near-interfacial N-centered dangling bond (back-bond atoms: 2 Si) in a nitrided-SiO₂-on-Si(001) structure, 1.9 Å into the amorphous SiO2 from interface 2, total charge -1, reaction: N-H + H in a bond of the channel → bare N + H2 by HISS + transition-state theory with a kT/h prefactor (remark: one path at one site in one model; the bonds that change differ from those named; not checked against measurements) → log10 of the zero-point-corrected forward rate per second (at 125 °C) -2.1, log10 of the zero-point-corrected forward rate per second (at 400 °C) 4.2